Computed values

MnCl2 (10-14), reaction Mn* + 2 Cl* + 2 SMe2(g) → Mn vacancy + MnCl2(SMe2)2(g) at a top Mn atom (originally bonded to 5 Cl), 1.58 nm^2 surface supercell
functional: r2SCAN+rVV10
remark: not checked against measurements
overall reaction energy per atom removed: 0.91 eV

fluorinated (-111)-oriented slab of monoclinic HfO2 with 18.3 × 10¹⁴ fluorine atoms per cm², reaction Hf* + 4 F* + 4 HBr(g) → Hf vacancy + HfBr4(g) + 4 HF(g) at a top Hf atom (originally bonded to 6 F; already out on the surface, 6.3 Å from its lattice site), reconstructed surface, 1.31 nm² cell
functional: r2SCAN+rVV10
remark: this method missed its lab check on which materials etch; the surface has many rebuilt forms, and lower ones may exist; the surface is metastable, as it has a lower form
overall reaction energy per atom removed: 3.35 eV

HfF4 (100), reaction Hf* + 4 F* + 2 THF(g) → Hf vacancy + HfF4(THF)2(g) at a top Hf atom (originally bonded to 6 F), 1.52 nm^2 surface supercell
functional: RPBE//r2SCAN+rVV10
remark: not checked against measurements
overall reaction energy per atom removed: -0.02 eV

β-PbF2(111) slab, reaction Pb* + 2 F* + 2 NH3(g) → Pb vacancy + PbF2(NH3)2(g) at a top Pb atom (originally bonded to 7 F), 1.35 nm^2 surface supercell
functional: RPBE//r2SCAN+rVV10
remark: not checked against measurements; the vacancy's form may be peculiar to r2SCAN+rVV10
overall reaction energy per atom removed: 1.92 eV

fluorinated bixbyite Y2O3(111), with 3.1 F per nm², reaction Y* + 3 F* + 3 SiH4(g) → Y vacancy + YH3(g) + 3 SiH3F(g) at a top Y atom (originally bonded to 3 O and 3 F), 1.94 nm² cell
functional: RPBE//r2SCAN+rVV10
remark: r2SCAN+rVV10 missed its lab check on which materials etch
overall reaction energy per atom removed: 10.29 eV

SnF4 bulk in I4/mmm, etch reaction SnF4(s) + 2 CH3CN(g) → SnF4(CH3CN)2(g)
functional: r2SCAN+rVV10
overall reaction energy per atom removed: 0.67 eV

sixfold-coordinated site on the α-AlF3 (01-12) surface, reaction Al* + 3 F* + 3 CF3COOH(g) → Al vacancy + Al(CF3COO)3(g) + 3 HF(g) at a top Al atom (originally bonded to 6 F), 1.92 nm^2 surface supercell
functional: rev-vdW-DF2//r2SCAN+rVV10
remark: r2SCAN+rVV10 missed its lab check on which materials etch
overall reaction energy per atom removed: 4.93 eV

bulk ZrF4 in C2/c, etch reaction ZrF4(s) + 3 Htfac(g) → ZrF(tfac)3(g) + 3 HF(g) (tfac = trifluoroacetylacetonate)
functional: rev-vdW-DF2//r2SCAN+rVV10
remark: only r2SCAN+rVV10 has a lab check's verdict
overall reaction energy per atom removed: 1.87 eV